compound  symmetry  functional  remark  result
monoclinic Zr₂IrSi  P2₁/m  r2SCAN  -  silicon electric field gradient (Vzz) 1.50 ×10²¹ V/m²; (Vxx − Vyy)/Vzz at the Si site 0.71
trigonal BiZnInF₆  P312  r2SCAN  -  average volume per atom 18.4 Å^3/atom
LaMo2O7F  P2/c  r2SCAN  -  average volume per atom 16.5 Å^3/atom
K2Cd2OSe2  C2/m  r²SCAN+rVV10  -  number of 4p electrons per selenium atom in filled states 5.2; normalized first moment of the occupied Se 4p projected density of states about the VBM -1.56 eV
hexagonal CaRh₆As₄  P6̄m2  r2SCAN  -  optical reflectivity R at 450 nm 52 %; optical reflectivity R at 550 nm 51 %; optical reflectivity R at 633 nm 50 %; optical reflectivity R at 650 nm 50 %
tetragonal MoCrNi₂  I4/mmm  r2SCAN  -  Mo 4d partial density of states at the Fermi level per eV per Mo atom 0.85; Cr 3d partial density of states at the Fermi level per eV per Cr atom 0.89; Ni 3d partial density of states at the Fermi level per eV per Ni atom 0.74
monoclinic Sc₂Mg₃Al₃  Pm  r2SCAN  -  ħω_p (intraband, unscreened) 3.94 eV; lowest bare plasma energy over all polarisations 3.36 eV; lowest plasmon energy ħω_pl 13.48 eV; negative of the ratio of the real to the imaginary part of the permittivity at 633 nm 0.21; solar-weighted absorptance of an optically thick sample 39 %; fraction of daylight transmitted by a 10-nm-thick film 22 %
Sc3VRu4  P4/mmm  r2SCAN  -  interband imaginary permittivity ε″ at 0.5 eV 35; interband imaginary permittivity ε″ at 0.75 eV 29; interband imaginary permittivity ε″ at 1 eV 23; interband imaginary permittivity ε″ at 1.25 eV 29; interband imaginary permittivity ε″ at 1.5 eV 33; interband imaginary permittivity ε″ at 2 eV 25
kagome Fe3Sn2  R-3m  r2SCAN  -  closest Fe–Fe contact distance 2.55 Å; shortest Fe–Sn distance 2.67 Å
rhombohedral Ca₂Ti₇O₁₆  R3̄  r2SCAN  -  in-plane (ab) hole effective mass 2.7 m₀; hole eff. mass (c direction) 16 m₀
monoclinic C₆H₄B₂Cl₆N₂Se  C2/c  HSE06  -  theoretical smallest direct gap 2.61 eV; theoretical band gap including spin-orbit coupling 2.60 eV
tetragonal Cu₃PO₄  I4̄2m  r2SCAN  -  phosphorus electric field gradient (Vzz) -0.06 ×10²¹ V/m²; (Vxx − Vyy)/Vzz at the P site 0.00; oxygen electric field gradient (Vzz) 8.54 ×10²¹ V/m²; (Vxx − Vyy)/Vzz at the O site 0.05; absolute value of the nuclear quadrupole coupling constant of oxygen 5.29 MHz; highest-frequency O NQR line 1.59 MHz
Ni2SiO4  Fd-3m  r²SCAN+U  -  oxygen electric field gradient (Vzz) 7.58 ×10²¹ V/m²; (Vxx − Vyy)/Vzz at the O site 0.00; absolute value of the nuclear quadrupole coupling constant of oxygen 4.69 MHz; highest-frequency O NQR line 1.41 MHz
trigonal RbErCdBr₆  P3̄1c  r²SCAN+rVV10  4f levels left out  energy above the convex hull 26 meV/atom; density ρ 4.33 g cm⁻³
Sc4InC2S  P-6m2  r2SCAN  -  number of 2p electrons per carbon atom in filled states 3.5; carbon 2p band centre (filled states only, Fermi level at zero) -1.91 eV; number of 3p electrons per sulfur atom in filled states 4.8; sulfur 3p band centre (filled states only, Fermi level at zero) -3.99 eV
PtCu4Zn5  P4/mmm  r2SCAN  -  density of states at the Fermi level 0.24 per eV per atom
tetragonal Al₂AmTe₄  P4/nbm  r²SCAN+rVV10  -  μ_0M_s 0.37 T
monoclinic C₉H₁₃ClO₄  P2₁  r²SCAN+rVV10  -  energy separation between the two highest valence bands 0.00 eV
Pr2Re3B6  C2/c  r2SCAN  -  interband imaginary permittivity ε″ at 0.5 eV 38; interband imaginary permittivity ε″ at 0.75 eV 30; interband imaginary permittivity ε″ at 1 eV 24; interband imaginary permittivity ε″ at 1.25 eV 20; interband imaginary permittivity ε″ at 1.5 eV 21; interband imaginary permittivity ε″ at 2 eV 21
orthorhombic Ba₁₀Ta₁₀O₂₁N₉  Pmmm  r2SCAN  -  shortest Ta–N distance 1.91 Å; shortest Ta–O distance 2.02 Å; shortest Ba–N distance 2.85 Å; shortest Ba–O distance 2.86 Å
Sr2PdPtN  P4/mmm  r2SCAN  -  DOS at the Fermi level (SOC included) 0.27 per eV per atom
tetragonal MnCuZn₄  P4/mmm  r2SCAN  -  average Bader volume of Mn 13.1 Å^3; average Bader volume of Cu 12.7 Å^3; average Bader volume of Zn 13.9 Å^3
rhombohedral Ca₂Ag₁₂Ga₅  R3̄m  r2SCAN  -  closest Ga–Ga contact distance 2.55 Å; shortest Ag–Ga distance 2.71 Å; shortest Ca–Ag distance 3.31 Å
monoclinic Ti₂VCl₆  C2/m  r²SCAN+U+rVV10  -  average volume per atom 22.5 Å^3/atom
La2YNi2  Cmmm  r2SCAN  -  nickel electric field gradient (Vzz) -4.29 ×10²¹ V/m²; (Vxx − Vyy)/Vzz at the Ni site 0.13; absolute value of the nuclear quadrupole coupling constant of nickel 16.8 MHz; highest-frequency Ni NQR line 8.42 MHz
Rb2WAs2O9  P-1  r2SCAN  -  mean atoms-in-molecules (AIM) charge on Rb 0.91 e; mean atoms-in-molecules (AIM) charge on W 3.08 e; mean atoms-in-molecules (AIM) charge on As 2.81 e; mean atoms-in-molecules (AIM) charge on O -1.17 e
monoclinic PbMgI₄  C2/m  r²SCAN+rVV10  -  in-plane electron effective mass 0.32 m₀; density of states effective mass for electrons 1.3 m₀; effective density of states at the conduction band edge at room temperature 3.9e+19 cm⁻³; E_CB2 − E_CB1 0.57 eV; effective hole mass 0.79 m₀; in-plane hole effective mass 0.66 m₀
monoclinic Sr₃Zn₂P₄  C2/m  GW (G0W0 from HSE06)  -  theoretical smallest direct gap 0.66 eV; Z factor at the valence band edge 0.78; renormalisation factor Z at the conduction-band minimum 0.79
rhombohedral Y₂Hf₂Ir₃  R3̄m  r2SCAN  -  shortest Hf–Ir distance 2.76 Å; shortest Y–Ir distance 2.92 Å
hexagonal Cs₂NaAs  P6₃/mmc  HSE06  -  theoretical band-gap energy 0.96 eV
orthorhombic CsBBr₄  Cmcm  r²SCAN+rVV10  -  density ρ 3.27 g cm⁻³
monoclinic SrPt₂SnSb  P2₁/m  r2SCAN  -  theoretical band gap including spin-orbit coupling 0.00 eV